Calculations on InGa2AlN2As2 (Pm) (on the lattice of InGa2AlN2P2) with r2SCAN meta-GGA yield an average nearest-neighbour interatomic distance of 2.095 Å and an average As-site bond length (4 nearest neighbors) of 2.387 Å. With r2SCAN meta-GGA, we obtain for rhombohedral Sc3C (R-3c, No. 167) (on the lattice of Sc3O) an average nearest-neighbour interatomic distance of 2.258 Å and an average C-site bond length (6 nearest neighbors) of 2.258 Å. With GGA-PBEsol, we obtain for MgSiO3 (R-3) (on the lattice of MgGeO3) an average nearest-neighbour interatomic distance of 1.881 Å and an average Si-site bond length (6 nearest neighbors) of 1.854 Å. With r2SCAN meta-GGA, we obtain for rhombohedral NiRh3Ca2 (R-3m, No. 166) (+2% uniaxial strain along [1-100], other dimensions held) an average nearest-neighbour interatomic distance of 2.730 Å, a shortest bond length from Rh to its first coordination sphere of 2.586 Å and a largest Rh–ligand distance in the first coordination shell of 2.694 Å. Calculations on monoclinic GaIn3AsPSb2 (Cm, No. 8) (-1.5% biaxial strain in the (001) plane, other dimensions held) with r2SCAN meta-GGA yield an average nearest-neighbour interatomic distance of 2.540 Å, a shortest bond length from In to its first coordination sphere of 2.595 Å and a largest In–ligand distance in the first coordination shell of 2.807 Å. Calculations on tetragonal Ti3Ta3N4 (P4mm, No. 99) (on the lattice of Ta3W3N4) with r2SCAN meta-GGA yield an average nearest-neighbour interatomic distance of 2.103 Å and an average distance from the Ti site to the atoms in its nearest-neighbour shell of 2.139 Å. With r2SCAN meta-GGA, we obtain for cubic OsTaLiGe (F-43m, No. 216) (on the lattice of LiTaOsSi) an average nearest-neighbour interatomic distance of 2.618 Å and an average Ge-site bond length (8 nearest neighbors) of 2.618 Å. With HSE06 hybrid DFT, we obtain for cubic AuCaSrSb (F-43m, No. 216) (+1.5% uniaxial strain along [100], other dimensions held) an average nearest-neighbour interatomic distance of 3.335 Å, a shortest bond length from Sb to its first coordination sphere of 3.340 Å and a largest Sb–ligand distance in the first coordination shell of 3.375 Å. Calculations on Sc2HfVO (P4/mmm) (on the lattice of Sc2HfNbO) with r2SCAN meta-GGA yield an average nearest-neighbour interatomic distance of 2.379 Å and an average V-site bond length (12 nearest neighbors) of 3.127 Å. Calculations on trigonal Al4As3Sb (P3m1, No. 156) (on the lattice of Ga4As3Sb) with r2SCAN meta-GGA yield an average nearest-neighbour interatomic distance of 2.481 Å and an average Al-site bond length (4 nearest neighbors) of 2.509 Å. With r2SCAN meta-GGA, we obtain for monoclinic RhTeS2 (C2/m, No. 12) (+2.4% biaxial strain in the (001) plane, other dimensions held) an average nearest-neighbour interatomic distance of 2.474 Å, a shortest bond length from Rh to its first coordination sphere of 2.404 Å and a largest Rh–ligand distance in the first coordination shell of 2.407 Å. With r2SCAN meta-GGA, we obtain for Ga3AlP2Sb2 (P3m1) (on the lattice of Ga3AlAs2Sb2) an average nearest-neighbour interatomic distance of 2.501 Å and an average P-site bond length (4 nearest neighbors) of 2.489 Å. Calculations on B2 MnRh (on the lattice of RhGa) with r2SCAN meta-GGA yield an average nearest-neighbour interatomic distance of 2.601 Å and an average Mn-site bond length (8 nearest neighbors) of 2.601 Å. Calculations on tetragonal Zn4MgSSe4 (I-4m2, No. 119) (+2% uniaxial strain along [001], other dimensions held) with HSE06 hybrid DFT yield an average nearest-neighbour interatomic distance of 2.467 Å, a shortest bond length from Se to its first coordination sphere of 2.481 Å and a largest Se–ligand distance in the first coordination shell of 2.572 Å. Calculations on orthorhombic CdHg2Te3 (Imm2, No. 44) (on the lattice of Hg2ZnTe3) with r2SCAN meta-GGA yield an average nearest-neighbour interatomic distance of 2.773 Å and an average Cd-site bond length (4 nearest neighbors) of 2.771 Å. Calculations on NiSi2 (Fm-3m) (+3.6% biaxial strain in the (111) plane, other dimensions held) with r2SCAN meta-GGA yield an average nearest-neighbour interatomic distance of 2.357 Å, a shortest bond length from Si to its first coordination sphere of 2.357 Å and a largest Si–ligand distance in the first coordination shell of 2.398 Å. With r2SCAN meta-GGA, we obtain for tetragonal InCu2Rh (P4/mmm, No. 123) (+2.4% uniaxial strain along [001], other dimensions held) an average nearest-neighbour interatomic distance of 2.684 Å, a shortest bond length from Cu to its first coordination sphere of 2.684 Å and a largest Cu–ligand distance in the first coordination shell of 2.768 Å. Calculations on tetragonal RuVMo4 (P4/mmm, No. 123) (on the lattice of Nb4VRu) with r2SCAN meta-GGA yield an average nearest-neighbour interatomic distance of 2.754 Å and an average Mo-site bond length (14 nearest neighbors) of 2.957 Å. With r2SCAN meta-GGA, we obtain for MgZn5O6 (P-3m1) (+1% uniaxial strain along [0001], other dimensions held) an average nearest-neighbour interatomic distance of 2.132 Å, a shortest bond length from O to its first coordination sphere of 2.110 Å and a largest O–ligand distance in the first coordination shell of 2.148 Å. Calculations on PbBi2S4 (R-3m) (on the lattice of CaBi2S4) with r2SCAN+rVV10 yield an average nearest-neighbour interatomic distance of 2.807 Å and an average Pb-site bond length (6 nearest neighbors) of 2.927 Å. Calculations on VCuSe2 (P63mc) (on the lattice of NbCuSe2) with r2SCAN meta-GGA yield an average nearest-neighbour interatomic distance of 2.450 Å and an average V-site bond length (7 nearest neighbors) of 2.634 Å. Calculations on rhombohedral SnLa2CaO6 (R3, No. 146) (on the lattice of PbLa2SnO6) with r2SCAN meta-GGA yield an average nearest-neighbour interatomic distance of 2.216 Å and an average Ca-site bond length (6 nearest neighbors) of 2.433 Å. With r2SCAN meta-GGA, we obtain for orthorhombic SnCdPSb (I212121, No. 24) (on the lattice of CdSnAsSb) an average nearest-neighbour interatomic distance of 2.685 Å and an average P-site bond length (4 nearest neighbors) of 2.646 Å. Calculations on tetragonal Zn2Ni3Cr (P4/mmm, No. 123) (on the lattice of MoNi3Zn2) with r2SCAN meta-GGA yield an average nearest-neighbour interatomic distance of 2.516 Å and an average Cr-site bond length (12 nearest neighbors) of 2.548 Å.